Simulation summary

| crystal | symmetry | system | functional | minimum optical phonon frequency ω_min at the Γ point (imaginary modes negative) [cm-1] |
|---|---|---|---|---|
| CuAu-type GaInP2 | - | +2.4% biaxial strain in the (001) plane | PBEsol | 81.24 |
| t-tellurium | - | +0.8% biaxial strain in the (0001) plane | r2SCAN+D3(BJ)-ATM | 86.04 |
| trigonal zirconium titanium nitride Zr5TiN6 | P-3m1 | - | SevenNet-l3i5 (machine-learned potential) | 84.17 |
| Bi2Ga2As3Br3 | - | sheet | rVV10 | 16.02 |